First-principles data

CaNi₈Y₃ (No. 8), Zn_{Ni} (site 3 of 4), 1 in 24 / vdW-DF3-opt2 / density of states within about 0.4 eV of the Fermi level: 0.719 states/eV per atom
Al₃La₂Pt (No. 166), Zn_{Al}, 1 in 12 / HSE06 / density of states within about 0.4 eV of the Fermi level: 0.461 states/eV per atom
(10-10)-oriented LiRhSe₂ surface (No. 164), 6.5 Å film / r²SCAN / ionization energy: 5.58 eV
BiFSe₂Sr (No. 129), two-dimensional structure, 1 layer / HSE06+D3 / mean distance to the nearest neighbour: 2.630 Å / height between the outermost atoms: 11.69 Å / lattice constant a: 4.113 Å
BrI₅In₂K₂ (No. 1) / PET-OMAD-S+D3(BJ) (machine-learned potential) / volume: 38.4 Å³/atom
CHfMoN (No. 157) / MACE-MPA-0 (machine-learned potential) / bulk modulus: 195 GPa
Ca2IrCuN (P4/mmm), Sn substituting for Ir, 1 in 6 / optB88-vdW (remark: doubtful: it includes the strain energy of another functional's geometry) / substitution energy: 2.14 eV
(110)-oriented Pd₃Te surface (No. 82), 14.4 Å film / rev-vdW-DF2 (remark: doubtful: it includes the strain energy of another functional's geometry) / surface energy: 0.79 J/m2